DFT results

compound & symmetry & system & method & G_0W_0(r²SCAN) QP spectral weight Z at the Fermi energy & G0W0 band narrowing at the Fermi level (r2SCAN starting point) [%] & r2SCAN+G0W0 occupied QP bandwidth [eV] \\
\hline
LiCaNb2O6 & R3 & start: r²SCAN & G₀W₀@r2SCAN & 0.60 & 9 & 0.48 \\
TaNbO$_{3}$F$_{3}$ & #160 & start: r²SCAN & G₀W₀@r2SCAN & 0.56 & 11 & 0.44 \\
KTa$_{2}$RuTe$_{3}$ & #11 & start: r²SCAN & G₀W₀@r2SCAN & 0.65 & -13 & 6.79 \\
SrNiH$_{3}$ & #221 & start: r²SCAN & G₀W₀@r2SCAN & 0.59 & 18 & 2.58 \\
ZnSc$_{15}$N$_{16}$ & #229 & start: r²SCAN & G₀W₀@r2SCAN & 0.66 & -2 & 5.43 \\
Ta$_{2}$O$_{3}$F$_{3}$ & #199 & start: r²SCAN & G₀W₀@r2SCAN & 0.56 & 4 & 0.40 \\
MgIn$_{3}$N$_{4}$ & #215 & start: r²SCAN & G₀W₀@r2SCAN & 0.56 & 4 & 5.50 \\
ZnSc$_{8}$Ti$_{9}$N$_{18}$ & #12 & start: r²SCAN & G₀W₀@r2SCAN & 0.66 & 0.00 & 8.52 \\